Simulation summary

TASK on r²SCAN geometries run on bismuth-doped SiGe (F-43m) with a dopant concentration of 8.7×10²⁰ atoms/cm³ (3.7% of the silicon replaced), ordered alloy, periodic array of neutral dopants, at the undoped r2SCAN lattice, no spin-orbit coupling (remark: the same calculation in HSE06 missed its lab check) finished: m*e,opt = 0.382 m_0, unscreened plasma frequency = 1.77 eV
DFT (PBEsol) run on rutile TiO2 with 1 Ti replaced by Ba and 2 by Ta in a supercell of 16 formula units, lowest arrangement found, stress-free, space group P1, the ideal rutile cell's axes a ≤ b, single domain at 0 K and fixed strain (remark: the same calculation in r2SCAN+rVV10 missed its lab check; the rutile cell is partly reconstructed; the rutile cell can't hold a distortion that may lower it; the cell is polar, so this may be a frozen ferroelectric's response; undoped rutile TiO2 comes out much too soft) finished: lowest principal static k-value = 36.3, middle principal value of the diagonalised static permittivity tensor = 169, largest principal component of the total (electronic + ionic) static dielectric tensor = 199
HSE06 band edges on the r²SCAN+rVV10 line-up run on short-circuited W(110)/Hf0.5Zr0.5O2(001)/W(110) capacitor with a polar Pca2_1 film, 8 cation planes thick, ordered alloy, bcc W strained to fit the film, abrupt single-domain model, polarization counted from cubic fluorite, with W in place of all the outermost cations and 1 O added for each outermost cation at its top interface, polarized toward the top interface (remark: this method missed its lab check) finished: φBn at the interface where P points from the electrode into the film = 2.00 eV, Schottky barrier for electrons ΦBn (P toward the contact) = 1.83 eV, EF − EV at the interface that the polarisation points away from = 3.78 eV, p-type Schottky barrier with polarisation pointing towards the interface = 3.94 eV
r²SCAN+rVV10 run on substrate-free Hf0.5Zr0.5O2 film with a thickness of 6 cation layers, cut parallel to the (001) plane of the polar Pca21 crystal, polar axis c, Hf and Zr in alternate planes, at -3% biaxial strain, with 1 × (OH⁻ added on the positive face and H⁺ added on the negative face) per 25 Å² cell (remark: not checked against measurements) finished: mean d(M–O_2c) at the P⁻ surface = 1.99 Å, mean Bader charge on O atoms coordinated to 2 cations on the negatively poled surface = -1.24 e, mean d(M–O_3c) at the P⁻ surface = 2.15 Å, mean Bader charge on O atoms coordinated to 3 cations on the negatively poled surface = -1.35 e, avg. OH–cation bond length (CN 2, negative polar face) = 2.16 Å, mean Bader charge on OH bonded to 2 cations at the negative polar face = -0.68 e
PBEsol (partly with r²SCAN force constants) + T-matrix and Boltzmann transport run on zinc-blende InP (F-43m), Na on In's site, charge -2, no free-carrier scattering, 1e20 defects/cm³ (remark: the same calculation in r2SCAN missed its lab check on dopants that give free carriers; the defect's scattering is probably a little low) finished: mean defect scattering rate of 0.5 THz phonons = 0.33 ns⁻¹, mean defect scattering rate of 1 THz phonons = 12 ns⁻¹, mean defect scattering rate of 1.5 THz phonons = 110 ns⁻¹, mean defect scattering rate of 2 THz phonons = 59 ns⁻¹, mean defect scattering rate of 3 THz phonons = 18 ns⁻¹
hybrid DFT (HSE06) run on α-aluminum oxide (R-3c), substitutional ruthenium impurity at the aluminum site, net spin 1 μB at charge -4 and 0 μB at charge -5 (remark: one charge is never the lowest (negative U); an unsure charge correction) finished: transition level (4-/5-) above Ev = 7.53 eV, transition level (4-/5-) below Ec = 0.58 eV
r²SCAN+rVV10 run on organosilicate glass (SiCOH) with CH3/Si = 2/3 (Si27C18O45H54 model), one Cl2 molecule, at one cell's bottleneck, centred 1.84 Å from the nearest atom of the undisturbed glass, closest contact Cl to H 2.53 Å (remark: not checked against measurements; the glass is a bond-switching model; for the intact gas, which may also react with the glass; a lower path may be missing) finished: permeation activation energy EP (maximum along the most favorable pathway through the glass, measured from the free gas) = 0.33 eV, diffusion energy barrier ΔE_diff (top of the easiest pathway through the glass, with the lowest-energy site as zero) = 0.78 eV, zero-point contribution to the permeation barrier = 0.03 eV
hybrid DFT (HSE06) run on wurtzite cadmium sulphide, substitutional nitrogen impurity at the sulfur site (remark: not checked against measurements) finished: ZPL energy for electron capture by the 0 charge state = 1.64 eV, structural relaxation energy after a defect of charge 0 captures an electron = 0.56 eV, mean phonon energy of the q → q − 1 electron-capture transition with q = 0 = 27 meV, Huang–Rhys factor S (lower bound, electron capture, q = 0) = 21.0, classical ΔEb for nonradiative electron capture at charge 0 = 0.51 eV, free-to-bound emission peak (radiative electron capture, initial q = 0) = 1.08 eV
CCSD(T)//ωB97X-D3(BJ) run on loss of H⁻ from PH2Br on gas-phase electron attachment to leave neutral PHBr (remark: not checked against measurements) finished: thermodynamic threshold (T = 0 K) = 2.54 eV
DFT (PBEsol) run on H at an interstitial site in the Σ3(111)[1-10] symmetric tilt grain boundary of bcc Mo, one H atom per 0.17 nm² of boundary, pulled along its normal at 0 K with the lateral lattice held, 30-site bicrystal 4.5 Å across at its narrowest with boundaries 14 Å apart (remark: not checked against measurements; usually a few % past an instability) finished: theoretical tensile strength (peak normal stress) = 34.2 GPa
ωB97M-V/SMD//B3LYP-D4 run on H3PO4-assisted hydrolysis of the Si–N bond in the SiCN cluster model Si(CH3)2(NH2)-NHSiH3 in aqueous solution, 3 further explicit waters, etchant at 1 mol/L, associative path (remark: this method missed its lab check; the change with temperature is unreliable; ωB97M-V's Si-N barriers are far below those from measured etch rates) finished: activation free energy at 80 °C (largest rise from the reactants or any earlier minimum) = 45.5 kJ/mol, decadic logarithm of the Eyring–Polanyi rate per bond in s⁻¹ at 80 °C with etchant at 1 mol dm⁻³ = 6.1, activation free energy at 160 °C (largest rise from the reactants or any earlier minimum) = 56.3 kJ/mol, decadic logarithm of the Eyring–Polanyi rate per bond in s⁻¹ at 160 °C with etchant at 1 mol dm⁻³ = 6.2
DFT (PBEsol) run on amorphous Si3N4 with 4.3 NH2/nm² and 4.3 NH/nm², band of the wag of NH2 bonded to Si (one mode per cell), 1.2 nm² cell (remark: not checked against measurements; one small patch, and a learned potential made the glass; less sure, as it couples to atoms that were held; rough, from few k-points) finished: IR band intensity per simulation cell (sum over both field directions parallel to the surface) = 400 km/mol